First-principles data

rev-vdW-DF2 run on the reaction HMe-amd* → Me-amd* + H* on Al/Ru-terminated RuAl(110), HMe-amd: N,N'-dimethylacetamidine, Me-amd: N,N'-dimethylacetamidinate (remark: not checked against measurements) finished: ΔE_r (each adsorbed species calculated separately) = -0.33 eV
rev-vdW-DF2 run on reaction TiCpCl3* → TiCl3* + (Cp)* on Si/Ti-terminated C54-TiSi2(131) (axes a < b < c) (remark: this method puts whole depositions too far uphill) finished: ΔE_r (each adsorbed species calculated separately) = -1.58 eV
rev-vdW-DF2 run on Me-amd release from adsorbed SiCl3N(C(CH3)(NCH3))(CH3) to give adsorbed Me-amd and adsorbed SiCl3 on Ni/Si-terminated NiSi(010) (axes b < a < c), Me-amd: N,N'-dimethylacetamidinate (remark: not checked against measurements; a lower, chelated state may have been missed) finished: ΔE_r (each adsorbed species calculated separately) = -1.07 eV
HSE06-D3(BJ)//r2SCAN+rVV10 run on H-covered Si0.5Ge0.5(100) surface (2×1, 1 H on each dimer atom), etch step (*Si)2(*SiH)GeH → the surface without it + GeH2(g) (GeH2 leaving, with its neighbour's H), at the Ge that starts bonded to H at 1.54, Si at 2.40, Si at 2.41 and Si at 2.44 Å, whose 2.41 Å bond breaks, whose 2.40 Å bond breaks, whose 2.44 Å bond breaks, 1.22 nm² cell (remark: r2SCAN+rVV10 missed its lab check on desorption; for the first to leave a perfect terrace; one random arrangement of the alloy; other bonds change too) finished: reaction energy E_rxn with the separated products as the final state = 5.97 eV
RPBE//rev-vdW-DF2 run on the reaction HCOOH* → CHOH* + O* on Ru(0001) precovered with 2.9 CH2CHCH2 per nm², 1.02 nm² cell (remark: not checked against measurements; an adsorbed state may be short-lived) finished: ΔE_r (each adsorbed species calculated separately) = 0.05 eV
r2SCAN on r2SCAN+rVV10 geometries run on densified glassy SiO2, reaction Si-O + NH3 → Si-NH2 + H-O of one molecule with one Si-O bond, at a typical Si–O–Si linkage of 125°, breaking bond 1.62 Å, target Si bonded to 4 O, leaving O to 2 Si (remark: the same calculation in r2SCAN+rVV10 missed its lab check on reaction energies; the glass is a bond-switching model; other bonds change too) finished: reaction energy ΔE referenced to the isolated molecule and the bare glass, negative if favorable = 1.55 eV
optB88-vdW//rev-vdW-DF2 run on the reaction HfI4* + H* → HfI3* + HI* on Si-terminated HfSi(210) (axes b < c < a) (remark: this method puts whole depositions too far uphill) finished: ΔE_r (each adsorbed species calculated separately) = 1.39 eV
RPBE//rev-vdW-DF2 run on *OCHC(C)CHO → *CHC(C)CHO + *O over Ir(100) (remark: not checked against measurements) finished: ΔE_r (each adsorbed species calculated separately) = 0.66 eV